{"compound": "Th3P4", "space_group": "I-43d", "system": "carriers: electrons", "method": "a model fitted to full electron-phonon transport (PBEsol, on bands fitted to HSE06's, with spin-orbit coupling)", "(S²σ)_max for electrons [μW/(cm K²)]": 22}
{"compound": "half-Heusler ZrIrSb", "system": "carriers: holes", "method": "PBEsol, with the gap widened to HSE06's", "electronic dielectric constant with a scissor shift to the HSE06 band gap": 13.6, "static dielectric constant with the band gap corrected to the HSE06 value": 19.6}
{"compound": "tetragonal zinc beryllium oxide (ZnBe₃₁O₃₂)", "space_group": "I4̄m2, No. 119", "system": "temperature: 300", "method": "Boltzmann equation in r²SCAN", "lattice thermal conductivity (κxx + κyy + κzz)/3 at room temperature (r2SCAN, BTE) [W m-1 K-1]": 88.07, "lattice thermal conductivity along the least conductive direction at room temperature (r2SCAN) [W m-1 K-1]": 76.9, "ratio of κL in the most conductive direction to that in the least conductive at room temperature (Boltzmann transport, r²SCAN)": 1.44, "mean phonon Γ/ω at room temperature (r2SCAN BTE) [%]": 0.21}
{"compound": "trigonal InGeSe", "space_group": "P3̄m1, No. 164", "method": "HSE06+D3", "ρ [g/cc]": 5.63, "energy relative to competing phases [meV atom⁻¹]": 223}
{"compound": "orthorhombic B₂O₃", "space_group": "Pbcn, No. 60", "method": "DD-RSH-CAM", "calculated E_gap [eV]": 12.9, "experiment": "B2O3 (amorphous): optical gap = 7.2 eV"}
{"compound": "trigonal lanthanum aluminum iodide (La₂AlI₂)", "space_group": "P3̄m1, No. 164", "method": "DFT (r2SCAN)", "volume per atom [A^3/atom]": 39}
{"compound": "Ti3Nb9AlSb3", "space_group": "R3", "method": "DFT (r2SCAN)", "logarithmic average phonon frequency ω_log in r2SCAN [meV]": 16.6, "defect-free London length λL with the r2SCAN functional [nm]": 127, "ξ0 (clean limit, r2SCAN) [nm]": 6, "r2SCAN superconducting gap anisotropy on the Fermi surface [%]": 21, "r2SCAN-calculated λ × mean-squared phonon energy [meV²]": 441}
{"compound": "cubic intermetallic Nb₃Cu", "space_group": "Pm3̄n, No. 223", "method": "DFT (r2SCAN)", "shear modulus G [GPa]": 71, "Young's modulus of elasticity [GPa]": 188}